* ordered SrCuSi0.5Ge0.5 (P-6m2): r2SCAN lowest q = 0 optical phonon frequency ν_opt (minus sign if imaginary) 75.56 1/cm
* zircon-type BiO4V, +0.75% biaxial strain in the (001) plane: PBEsol lowest q = 0 optical phonon frequency ν_opt (minus sign if imaginary) 70.19 1/cm
* GeRb2S4Zn (I-42m), on the lattice of Rb2ZnGeSe4: PBEsol lowest q = 0 optical phonon frequency ν_opt (minus sign if imaginary) 25.70 1/cm
* Ta3NbCr2 (P4/mmm): SevenNet-0 (machine-learned potential) lowest q = 0 optical phonon frequency ν_opt (minus sign if imaginary) 55.69 1/cm
* CuI2Rb3 (Immm): HSE06 lowest q = 0 optical phonon frequency ν_opt (minus sign if imaginary) 36.90 1/cm
* CaMo2O5 (Pmmn), on the lattice of CaV2O5: PET-OMat-S (machine-learned potential) lowest q = 0 optical phonon frequency ν_opt (minus sign if imaginary) 47.08 1/cm
* AlCaCoSi2 (I-4m2): PBEsol lowest q = 0 optical phonon frequency ν_opt (minus sign if imaginary) 148.2 1/cm
* huanzalaite (MgO4W), +2% biaxial strain in the (001) plane, other dimensions held: PET-OMAD-S (machine-learned potential) lowest q = 0 optical phonon frequency ν_opt (minus sign if imaginary) 86.44 1/cm